Simulation summary

Sc₅Ru₄Rh(110) surface (P4/mmm), 6.7 Å film / DFT-PBEsol / density of electronic states g(E) within roughly 0.2 eV on either side of the Fermi level: 1.046 states/eV per atom
MnFeB2 (Amm2) / r2SCAN+rVV10 / formation energy: -0.42 eV atom⁻¹
stannite copper zinc tin sulphide, Lu(Sn), 1 in 4 / DFT-HSE06 (remark: doubtful: it includes the strain energy of another functional's geometry) / ΔE_sub: -2.50 eV
Li₄BaAs₂(10-11) surface (R-3m), 11.4 Å film / HISS / calculated minimum direct band gap: 2.022 eV
TiTaSi (P31m), Ti(Ta)⁰, 27-atom cell / r2SCAN+SOC / density of electronic states g(E) within roughly 0.4 eV on either side of the Fermi level: 0.709 states/eV per atom
TiWO₃ (C2/m) / DFT-PBEsol / atomic volume: 10.4 Å3/atom
Mg₂RuGa₃ (R-3m), Ga(Ru)⁰, 24-atom cell / DFT-HSE06 / density of electronic states g(E) within roughly 0.4 eV on either side of the Fermi level: 0.252 states/eV per atom
Ba2MgAl2As4 (C2/m), (010) surface, 8.1 Å film / DFT (LDA) / VBM depth below vacuum: 3.67 eV
Hf2S3Se, neutral S vacancy (site 3 of 6) in a sheet, 36-atom cell / DFT-HSE06 / conduction band minimum below the vacuum level: 4.66 eV
TlCl₂Br (Cm), nanosheet, 2 layers / HSE06+D3 / calculated minimum direct band gap: 2.991 eV
Hf₂TiS₄Se₂ (P-3m1), Bi(Se), 1 in 8 / mBEEF (remark: doubtful: it includes the strain energy of another functional's geometry) / ΔE_sub: 2.62 eV
Sr₂HfZrO₆ (I4/m) / MS-B86bl (remark: doubtful: the cell and its end members may not have kept one structure) / E_mix (ref. SrHfO₃ and SrZrO₃, both I4/mcm): 0.120 meV per atom